Relaxed structures from a DFT study of interstitial H in amorphous In-Sc oxide (In:Sc = 5:1)

They can include metastable forms and reference structures, such as a clean host or a free molecule. Learned potentials proposed many of the starting structures, and made any amorphous part.

A periodic cell (HIn50O90Sc10, charge -1), relaxed in r2SCAN:
151
Lattice="12.5214 0 0 0 12.5214 0 0 0 12.5214" pbc="T T T"
O 3.389 8.317 0.015
In 8.856 9.562 0.139
O 3.615 10.928 0.186
O 0.484 3.636 0.327
O 7.883 5.101 0.451
O 8.441 1.08 0.719
In 2.533 3.615 0.909
O 2.177 5.779 0.933
O 5.539 6.515 0.926
In 11.661 2.123 1.03
O 6.349 3.069 1.024
In 9.675 5.992 1.112
O 8.323 7.716 1.051
O 4.76 0.996 1.234
In 12.207 8.454 1.23
Sc 5.415 11.585 1.153
O 10.048 3.459 1.315
O 5.72 9.46 1.361
O 11.061 12.243 1.408
O 1.47 0.05 1.626
O 11.851 6.358 1.642
In 3.357 9.521 1.801
Sc 6.148 4.902 2.028
O 8.871 10.329 2.053
O 1.304 9.236 2.217
In 9.121 12.394 2.348
In 6.491 1.684 2.65
O 4.117 4.701 2.567
In 6.686 8.086 2.624
O 6.821 12.149 2.628
In 3.133 0.574 2.788
O 2.431 2.642 2.756
In 2.84 6.286 2.931
O 4.115 11.185 2.929
In 12.446 12.23 3.04
O 11.778 1.779 3.094
O 9.601 5.584 3.12
O 3.747 8.067 3.226
O 11.396 8.452 3.325
In 9.95 3.295 3.433
O 6.793 6.172 3.404
O 8.671 1.536 3.664
O 6.401 3.471 3.741
In 11.526 6.249 3.802
In 9.674 9.592 3.825
O 4.726 1.24 4.109
In 4.111 3.318 4.147
O 1.13 6.707 4.228
O 8.272 8.132 4.231
O 10.246 11.694 4.242
In 0.814 2.637 4.257
O 11.762 4.173 4.327
In 0.831 8.905 4.27
In 5.771 11.216 4.276
O 1.721 0.595 4.428
O 5.894 9.106 4.634
O 0.303 10.892 4.556
Sc 8.354 6.077 4.71
O 8.99 4.066 5.139
O 2.288 3.872 5.176
O 3.808 6.351 5.293
Sc 4.154 8.374 5.261
O 7.618 11.135 5.255
O 2.438 9.451 5.545
In 8.802 0.343 5.605
Sc 7.226 3.236 5.693
O 10.482 6.32 5.681
O 9.79 9.38 6.031
O 4.456 11.494 5.964
In 2.199 11.841 6.021
O 5.074 3.194 6.078
In 1.879 5.827 6.07
In 7.603 9.203 6.126
In 11.37 10.745 6.072
O 7.038 1.298 6.234
O 6.961 5.309 6.174
In 4.95 1.03 6.311
O 0.145 2.336 6.271
In 10.907 4.201 6.388
O 12.369 8.815 6.459
O 9.871 2.127 6.73
In 4.92 5.204 6.656
O 2.956 1.229 7.183
O 0.323 4.928 7.178
In 10.571 7.748 7.203
O 0.303 11.878 7.19
O 10.037 11.989 7.184
In 1.838 3.052 7.263
O 4.577 8.528 7.297
In 11.562 1.037 7.444
O 8.304 7.457 7.382
In 1.648 9.062 7.525
O 3.145 4.687 7.621
O 2.116 7.106 7.83
In 4.86 10.538 8.021
O 2.625 10.934 8.01
O 6.99 9.935 8.118
O 7.363 3.269 8.203
O 9.742 4.713 8.159
In 7.644 5.426 8.203
O 5.325 0.127 8.359
O 5.443 5.688 8.644
In 9.366 2.615 8.851
O 11.492 6.933 8.984
Sc 6.512 1.692 9.079
O 11.446 2.287 9.053
In 0.949 5.729 9.062
In 4.182 7.424 9.065
In 9.498 11.334 9.136
O 9.92 9.231 9.201
In 3.456 0.823 9.254
In 7.955 8.43 9.258
In 0.801 11.45 9.29
O 8.357 0.613 9.401
O 1.805 3.501 9.376
O 0.775 9.295 9.482
O 4.688 2.486 9.703
In 3.785 4.344 9.702
O 1.502 0.756 9.94
O 3.987 9.462 9.94
O 11.375 11.753 9.851
O 8.207 6.396 10.032
In 10.261 5.369 10.132
O 2.822 6.194 10.291
In 11.505 8.402 10.512
In 0.358 2.585 10.568
O 12.337 4.831 10.59
O 9.365 3.533 10.764
H 3.876 12.393 10.758
O 5.32 7.273 10.907
O 6.757 1.925 11.115
O 7.427 8.869 11.24
In 2.097 9.237 11.22
O 9.323 11.264 11.426
In 7.794 0.131 11.497
O 0.932 10.991 11.572
In 5.288 9.399 11.67
O 12.03 1.143 11.831
O 10.649 6.543 11.827
O 4.205 4.285 11.922
In 7.121 6.759 11.917
O 0.6 7.758 11.853
O 6.254 11.359 11.877
Sc 11.424 11.689 11.907
O 2.873 2.007 12.116
Sc 4.971 2.347 12.098
In 2.254 0.016 12.186
Sc 3.921 6.364 12.232
Sc 0.232 5.702 12.44
O 11.012 9.484 12.356
In 8.293 3.083 12.496

A periodic cell (HIn50O90Sc10, charge -1), relaxed in HSE06:
151
Lattice="12.5214 0 0 0 12.5214 0 0 0 12.5214" pbc="T T T"
O 3.353 8.284 0.056
In 8.823 9.602 0.129
O 0.452 3.574 0.163
O 3.778 10.899 0.185
O 7.865 5.097 0.453
O 8.364 1.11 0.844
In 2.48 3.599 0.86
O 2.147 5.735 0.896
O 5.529 6.479 0.897
In 11.597 2.143 0.962
O 6.296 3.103 0.982
O 8.345 7.709 1.025
In 9.653 5.95 1.146
In 12.213 8.393 1.162
Sc 5.519 11.534 1.245
O 4.856 0.948 1.254
O 10.01 3.439 1.347
O 5.727 9.403 1.41
O 11.08 12.169 1.463
O 11.923 6.331 1.641
O 1.612 12.5 1.578
In 3.332 9.537 1.799
Sc 6.119 4.899 2.019
O 8.864 10.327 2.049
O 1.271 9.227 2.172
In 9.141 12.384 2.417
In 6.531 1.674 2.582
O 4.107 4.753 2.614
In 6.745 8.065 2.607
O 2.43 2.647 2.723
In 3.209 0.588 2.763
O 6.837 12.134 2.772
In 2.772 6.3 2.861
O 4.138 11.167 2.936
In 0.07 12.252 2.941
O 11.844 1.778 3.001
O 9.626 5.598 3.136
O 3.667 8.064 3.217
O 11.37 8.401 3.284
O 6.84 6.161 3.371
In 9.953 3.282 3.453
O 8.677 1.568 3.714
O 6.399 3.448 3.678
In 11.549 6.232 3.771
In 9.709 9.569 3.799
O 4.704 1.279 4.137
In 4.109 3.332 4.128
In 0.83 2.632 4.21
O 1.118 6.715 4.212
O 8.245 8.171 4.223
In 0.762 8.946 4.219
O 11.752 4.147 4.335
O 9.987 11.674 4.321
O 1.715 0.515 4.353
O 0.013 10.859 4.406
In 5.717 11.184 4.35
Sc 8.36 6.099 4.705
O 5.836 9.076 4.728
O 8.978 4.108 5.12
O 2.287 3.872 5.152
Sc 4.06 8.382 5.216
O 3.789 6.374 5.345
O 2.376 9.577 5.403
O 7.41 11.178 5.532
In 8.699 0.298 5.637
Sc 7.2 3.276 5.588
O 10.521 6.347 5.673
O 5.077 3.243 6.049
In 1.837 5.783 6.021
O 9.75 9.406 6.012
O 4.422 11.568 5.996
In 7.567 9.187 6.139
In 11.327 10.773 6.085
In 2.235 11.955 6.052
O 0.269 2.249 6.195
O 6.962 5.304 6.162
In 4.978 1.077 6.344
O 7.06 1.394 6.296
In 10.865 4.268 6.381
O 12.356 8.908 6.486
In 4.901 5.228 6.668
O 9.945 2.259 6.766
O 2.973 1.267 7.183
In 1.836 3.077 7.25
O 0.305 4.832 7.209
In 10.55 7.804 7.164
O 0.298 11.906 7.171
O 10.048 12.057 7.222
In 11.579 1.09 7.32
O 4.139 8.63 7.33
O 8.328 7.449 7.368
In 1.78 9.078 7.405
O 3.127 4.685 7.662
O 1.885 7.079 7.654
In 4.785 10.613 8.042
O 2.616 10.987 7.973
O 6.721 9.691 8.094
O 9.78 4.749 8.196
In 7.658 5.427 8.189
O 7.428 3.302 8.328
O 5.285 0.212 8.392
O 5.483 5.828 8.574
In 9.427 2.631 8.878
In 0.784 5.989 8.982
O 11.398 7.095 9.029
Sc 6.547 1.722 9.12
O 11.464 2.029 9.123
In 4.266 7.502 9.099
O 9.782 9.326 9.141
In 7.913 8.413 9.249
In 0.888 11.402 9.221
In 9.611 11.43 9.216
In 3.423 1.088 9.307
O 8.408 0.619 9.449
O 2.021 3.031 9.387
O 0.953 9.254 9.408
O 4.804 2.637 9.728
In 3.692 4.383 9.708
O 8.204 6.398 10.037
O 4.03 9.514 9.996
O 11.517 11.175 9.962
O 1.591 0.535 10.145
In 10.248 5.396 10.143
O 2.825 6.287 10.196
In 11.554 8.784 10.341
O 12.439 4.811 10.417
In 0.381 2.51 10.571
H 4.114 0.183 10.823
O 9.434 3.507 10.798
O 5.325 7.296 10.94
O 6.791 1.895 11.156
O 7.439 8.857 11.237
In 2.104 9.132 11.205
O 9.414 11.346 11.483
In 7.852 0.155 11.566
O 0.508 7.732 11.732
In 5.309 9.426 11.712
O 0.989 10.845 11.726
O 11.952 1.077 11.817
O 4.109 4.295 11.89
O 10.696 6.246 11.933
In 7.129 6.763 11.925
O 6.464 11.27 12.037
Sc 11.527 11.603 12.026
Sc 4.961 2.335 12.078
O 2.916 1.958 12.192
Sc 3.922 6.361 12.22
In 2.388 12.432 12.152
Sc 0.168 5.685 12.347
O 10.963 9.414 12.348
In 8.268 3.1 12.486

A periodic cell (HIn50O90Sc10, charge -1), relaxed in r2SCAN:
151
Lattice="12.5214 0 0 0 12.5214 0 0 0 12.5214" pbc="T T T"
In 8.265 3.21 0.004
O 3.837 10.923 0.027
In 8.554 9.707 0.079
O 0.298 3.505 0.197
O 3.143 8.108 0.307
O 7.722 5.215 0.442
O 9.049 1.217 0.544
In 2.342 3.481 0.814
In 11.336 1.947 0.872
O 1.971 5.607 0.951
O 5.375 6.617 0.984
O 8.213 7.804 0.953
In 9.564 6.089 1.105
O 6.421 3.071 1.152
H 5.226 7.56 1.19
In 12.193 8.543 1.231
Sc 5.516 11.51 1.247
O 4.84 0.948 1.307
O 10.037 3.64 1.256
O 11.116 12.154 1.387
O 11.76 6.456 1.639
O 5.73 9.422 1.599
In 3.454 9.519 1.832
O 1.574 12.325 1.775
O 8.834 10.333 2.072
Sc 6.133 4.959 2.153
O 1.361 9.178 2.233
In 9.161 12.405 2.316
O 2.426 2.683 2.722
O 4.139 4.856 2.688
O 6.907 12.232 2.66
In 3.172 0.606 2.809
In 6.474 1.734 2.818
In 2.739 6.389 2.763
In 6.936 8.273 2.801
O 11.77 1.819 2.953
O 4.176 11.211 2.974
O 9.565 5.661 3.121
In 12.452 12.257 3.098
O 3.745 8.055 3.32
In 9.97 3.388 3.36
O 6.846 6.287 3.404
O 11.459 8.545 3.365
O 8.751 1.588 3.558
O 6.427 3.584 3.794
In 11.503 6.335 3.78
In 9.761 9.705 3.849
O 4.684 1.353 4.111
In 0.769 2.687 4.17
In 4.054 3.417 4.161
O 1.125 6.703 4.215
O 10.428 11.771 4.188
O 11.764 4.236 4.264
O 8.443 8.165 4.293
In 0.942 8.909 4.284
In 5.869 11.218 4.317
O 1.692 0.688 4.426
O 0.475 10.918 4.645
O 6.015 9.132 4.745
Sc 8.371 6.106 4.768
O 9.017 4.091 5.121
O 7.833 11.112 5.085
O 2.234 3.883 5.196
Sc 4.267 8.312 5.326
O 3.836 6.332 5.442
In 8.881 0.393 5.529
O 2.553 9.341 5.574
Sc 7.257 3.27 5.725
O 10.522 6.333 5.702
O 7.025 1.274 5.91
In 1.871 5.843 6.037
O 9.919 9.424 6.037
O 4.575 11.545 5.987
In 2.204 11.864 5.982
O 5.067 3.209 6.07
In 11.509 10.742 6.123
O 12.516 2.422 6.206
O 6.948 5.324 6.185
In 7.74 9.281 6.168
In 4.95 1.101 6.293
In 10.916 4.213 6.345
O 12.468 8.797 6.502
O 9.802 2.125 6.723
In 4.88 5.137 6.741
O 2.88 1.25 7.066
O 10.09 12.006 7.11
In 1.719 3.059 7.217
O 0.351 4.937 7.221
In 10.623 7.784 7.213
O 0.354 11.979 7.236
O 8.317 7.473 7.338
In 11.528 1.054 7.423
O 4.832 8.577 7.394
In 1.762 9.03 7.564
O 3.088 4.552 7.769
O 2.23 7.071 7.823
O 2.654 10.902 7.883
O 9.717 4.683 8.124
O 7.543 10.217 8.129
In 4.887 10.671 8.056
O 7.311 3.245 8.159
In 7.625 5.444 8.191
O 5.246 0.428 8.354
O 5.439 5.6 8.663
In 9.338 2.606 8.814
In 0.873 5.931 9.042
O 11.467 6.902 8.995
In 9.425 11.263 8.992
In 3.335 1.126 9.147
O 11.426 2.237 9.083
In 4.22 7.354 9.064
O 10.006 9.153 9.145
Sc 6.502 1.772 9.225
In 8.015 8.45 9.217
In 0.816 11.322 9.259
O 8.359 0.674 9.374
O 1.92 2.788 9.392
O 0.716 9.219 9.477
In 3.711 4.287 9.797
O 11.392 11.688 9.792
O 4.713 2.502 9.977
O 8.197 6.42 10.004
O 3.581 9.105 10.012
In 10.234 5.338 10.085
O 2.248 12.378 10.234
O 2.625 6.018 10.328
O 12.375 4.781 10.472
In 11.442 8.409 10.535
In 0.235 2.648 10.639
O 9.334 3.514 10.741
O 5.146 6.863 10.907
In 5.277 10.245 10.901
O 7.168 8.897 11.082
O 6.791 1.907 11.277
In 2.006 9.054 11.339
O 9.351 11.19 11.27
In 8.065 0.265 11.486
O 12.29 0.955 11.82
O 10.602 6.391 11.821
In 6.979 6.851 11.841
O 0.472 7.641 11.839
O 0.781 10.702 11.86
Sc 11.409 11.52 11.878
O 4.069 4.218 12.102
O 2.905 1.804 12.193
Sc 3.692 6.312 12.168
O 6.76 11.343 12.208
Sc 4.968 2.329 12.263
In 2.098 12.374 12.313
O 10.839 9.398 12.379
Sc 0.061 5.645 12.455

A periodic cell (HIn50O90Sc10, charge -1), relaxed in HSE06:
151
Lattice="12.5214 0 0 0 12.5214 0 0 0 12.5214" pbc="T T T"
In 8.577 9.638 0.014
O 0.277 3.447 0.107
O 3.779 10.803 0.07
O 7.704 5.171 0.327
O 8.83 1.126 0.612
O 5.398 6.671 0.682
O 2.939 7.887 0.699
In 11.384 1.923 0.886
In 2.252 3.415 0.853
O 8.227 7.8 0.885
O 1.913 5.501 0.97
H 5.335 7.605 0.968
O 6.382 3.08 1.113
In 9.501 6.092 1.059
In 12.172 8.516 1.185
O 4.871 0.862 1.288
O 10.013 3.491 1.255
Sc 5.521 11.43 1.274
O 11.091 12.199 1.428
O 11.888 6.459 1.591
O 5.626 9.345 1.673
O 1.546 0.021 1.796
In 3.392 9.554 1.907
Sc 6.099 4.995 2.03
O 1.234 9.487 2.139
O 8.811 10.279 2.058
In 9.086 12.386 2.342
In 2.671 6.519 2.612
In 6.471 1.719 2.741
In 7.066 8.31 2.685
O 6.862 12.184 2.69
O 2.479 2.752 2.81
O 4.181 5.1 2.774
In 3.19 0.642 2.87
O 11.831 1.841 2.988
O 9.659 5.645 3.034
O 4.167 11.24 2.999
In 12.432 12.275 3.104
O 6.969 6.298 3.201
In 10.04 3.328 3.338
O 11.486 8.512 3.318
O 3.346 8.228 3.52
O 8.652 1.642 3.56
O 6.404 3.617 3.666
In 11.589 6.321 3.689
In 9.875 9.733 3.816
O 4.705 1.446 4.1
In 4.11 3.547 4.14
O 10.241 11.854 4.132
In 0.847 2.703 4.241
O 11.846 4.231 4.233
O 1.13 6.793 4.229
O 8.468 8.206 4.24
In 1.014 9.008 4.161
In 5.852 11.208 4.36
O 1.694 0.635 4.486
Sc 8.453 6.107 4.625
O 0.177 10.869 4.577
O 5.952 9.111 4.787
O 9.121 4.099 5.051
O 7.753 11.144 5.191
O 2.324 3.985 5.274
Sc 4.17 8.476 5.38
Sc 7.299 3.285 5.479
In 8.866 0.37 5.551
O 10.63 6.334 5.625
O 3.872 6.503 5.623
O 2.442 9.677 5.582
O 7.061 1.349 5.956
O 5.143 3.334 6.019
O 7.085 5.279 6.011
In 1.907 5.974 6.03
O 9.974 9.428 5.968
O 4.602 11.648 6.014
In 7.78 9.232 6.066
In 2.306 11.915 6.068
In 5.006 1.212 6.293
O 0.11 2.553 6.275
In 11.012 4.266 6.282
In 11.572 10.676 6.288
O 9.836 2.075 6.662
In 5.049 5.251 6.767
O 0.003 8.843 6.769
O 2.959 1.377 7.068
In 10.674 7.761 7.147
O 0.47 5.021 7.236
O 8.527 7.448 7.245
O 10.145 11.976 7.194
In 11.59 1.098 7.276
In 1.895 3.235 7.274
O 0.408 12.02 7.265
O 4.211 8.811 7.494
In 1.976 9.082 7.606
O 7.051 9.916 7.919
O 3.447 4.602 8.003
In 7.83 5.457 7.986
O 2.219 7.042 7.981
O 2.732 11.083 8.02
O 9.86 4.631 8.079
O 5.947 6.545 8.118
In 5.014 10.762 8.071
O 7.336 3.327 8.274
O 5.283 0.487 8.361
In 9.347 2.565 8.771
In 4.208 7.259 8.995
In 3.35 1.117 9.132
O 11.339 1.917 9.114
In 0.748 6.009 9.104
O 11.417 7.069 9.055
In 7.865 8.358 9.077
In 9.577 11.365 9.131
O 9.757 9.264 9.176
Sc 6.489 1.839 9.283
In 0.944 11.354 9.271
O 8.332 0.614 9.401
O 1.885 2.8 9.386
O 1.056 9.262 9.557
O 8.231 6.341 9.903
O 11.538 11.134 9.918
O 4.667 2.473 10.065
In 3.559 4.226 10.071
In 10.169 5.322 10.112
O 2.162 0.034 10.31
O 12.206 4.686 10.342
In 11.533 8.779 10.355
In 0.141 2.604 10.569
O 4.954 5.926 10.57
O 9.294 3.45 10.702
O 2.183 5.758 10.661
O 3.828 8.4 10.708
In 5.256 10.103 10.878
O 6.988 8.636 10.975
O 6.746 1.84 11.302
O 9.367 11.239 11.332
In 7.948 0.181 11.526
In 6.823 6.567 11.537
In 2.032 9.015 11.53
O 12.11 0.93 11.748
O 0.381 7.716 11.763
O 10.623 6.171 11.904
O 0.843 10.702 11.977
Sc 11.451 11.489 12.006
Sc 3.551 6.278 12.131
O 6.762 11.126 12.223
O 2.908 1.762 12.286
Sc 4.928 2.3 12.299
O 3.992 4.163 12.308
Sc 0.094 5.638 12.327
O 10.825 9.403 12.353
In 2.176 12.328 12.379
In 8.265 3.139 12.508
